DFT results

Formula	Symmetry	Theory	Energy of formation [eV per atom]
Ga₂CS	#122	OFR2	-0.3
ZnNiGaAl	#99	MS0	-0.2
LaAlSn	#187	HSE06	-0.7
Cs₂Be₂PAs	#187	PET-OMat-S (machine-learned potential)	-0.3
SrMg₆Ga₂	#123	PET-OMat-S (machine-learned potential)	-0.2
La₅NaS₈	#82	PET-OMat-S+D3(BJ) (machine-learned potential)	-2.3
Au₂Ga₂S₃Se	#5	HSE06	-0.5
Ba₂PbGeO₆	#4	r2SCAN	-2.1